First-principles data

At the r2SCAN meta-GGA level, La2Pd2Au (space group Cmmm) shows a mean Bader charge (La) of 1.52 e, a mean Bader charge (Pd) of -0.93 e and a mean Bader charge (Au) of -1.19 e.

According to r2SCAN meta-GGA, LaMnSi2 (space group Pnma) has a mean Bader charge (La) of 1.42 e, a mean Bader charge (Mn) of 0.41 e and a mean Bader charge (Si) of -0.92 e.

At the r2SCAN meta-GGA level, Mn4AuZnN2 (space group #38) shows a mean Bader charge (Mn) of 1.03 e, a mean Bader charge (Au) of -0.66 e, a mean Bader charge (Zn) of -0.27 e and a mean Bader charge (N) of -1.60 e.

At the r2SCAN meta-GGA level, Ni4ZnGa (space group #12) shows a mean Bader charge (Ni) of -0.15 e, a mean Bader charge (Zn) of 0.27 e and a mean Bader charge (Ga) of 0.35 e.

At the r2SCAN meta-GGA level, Y3Pd2Pt (space group P21/m) shows a mean Bader charge (Y) of 1.68 e, a mean Bader charge (Pd) of -1.54 e and a mean Bader charge (Pt) of -1.95 e.

According to r2SCAN+rVV10, BiCuSnTe3 (space group #11) has a mean Bader charge (Bi) of 0.75 e, a mean Bader charge (Cu) of 0.17 e, a mean Bader charge (Sn) of 0.69 e and a mean Bader charge (Te) of -0.54 e.

According to r2SCAN meta-GGA, Yb2BeSi3 (space group #69) has a mean Bader charge (Yb) of 1.38 e, a mean Bader charge (Be) of 1.28 e and a mean Bader charge (Si) of -1.35 e.

At the r2SCAN meta-GGA level, Ca3Cu7Ag2 (space group R-3m) shows a mean Bader charge (Ca) of 1.34 e, a mean Bader charge (Cu) of -0.44 e and a mean Bader charge (Ag) of -0.45 e.

At the r2SCAN meta-GGA level, CmIr3P (space group I4mm) shows a mean Bader charge (Cm) of 1.59 e, a mean Bader charge (Ir) of -0.55 e and a mean Bader charge (P) of 0.07 e.

At the r2SCAN meta-GGA level, LaMnCuGe2 (space group #119) shows a mean Bader charge (La) of 1.50 e, a mean Bader charge (Mn) of 0.52 e, a mean Bader charge (Cu) of -0.20 e and a mean Bader charge (Ge) of -0.91 e.

At the r2SCAN+rVV10 level, Tl3I2Cl (space group #15) shows a mean Bader charge (Tl) of 0.63 e, a mean Bader charge (I) of -0.58 e and a mean Bader charge (Cl) of -0.73 e.

According to r2SCAN meta-GGA, NaLiPd2F6 (space group #146) has a mean Bader charge (Na) of 0.90 e, a mean Bader charge (Li) of 0.93 e, a mean Bader charge (Pd) of 1.29 e and a mean Bader charge (F) of -0.74 e.

According to r2SCAN+rVV10, BaLaNi2Sb2 (space group #164) has a mean Bader charge (Ba) of 1.26 e, a mean Bader charge (La) of 1.56 e, a mean Bader charge (Ni) of -0.49 e and a mean Bader charge (Sb) of -0.92 e.

At the r2SCAN meta-GGA level, Y8Ag2Zn (space group #12) shows a mean Bader charge (Y) of 1.04 e, a mean Bader charge (Ag) of -2.79 e and a mean Bader charge (Zn) of -2.74 e.

At the r2SCAN+rVV10 level, LiTlYBr5 (space group #15) shows a mean Bader charge (Li) of 0.90 e, a mean Bader charge (Tl) of 0.73 e, a mean Bader charge (Y) of 2.10 e and a mean Bader charge (Br) of -0.75 e.

At the r2SCAN meta-GGA level, MnCoGe (space group #189) shows a mean Bader charge (Mn) of 0.66 e, a mean Bader charge (Co) of -0.45 e and a mean Bader charge (Ge) of -0.20 e.